compound  system  method  remark  surface energy [J/m²]
cotunnite-type ThS₂(001) surface  4.3 Å slab  r2SCAN+D3(BJ)  doubtful: it includes the strain energy of another functional's geometry  0.43